First-principles data

crystal	space group	system	method	lowest zone-center optical phonon frequency (negative if imaginary) [cm^-1]
YAlN2	I41/amd	on the lattice of YScN2	r2SCAN	-301.9
AsSbI₆	-	2D sheet	PBE	23.63
Al₃PAsSb	P3m1	strained +2.25% in shear between [0001] and [112̄0]	PBEsol	50.99
TiIn₂MgS₆	R3	-	PET-OMat-S (machine-learned potential)	64.31
In₅B₂Sb₇	R3m	-	MACE-MPA-0 (machine-learned potential)	18.93
hexagonal close-packed Ti	-	biaxial ε∥ = +0.5%, (0001) plane	MEAM (force field)	134.7
InSbSeTe2	R3m	-	LDA	50.41
La2SSe2	P-6m2	-	LDA	-82.19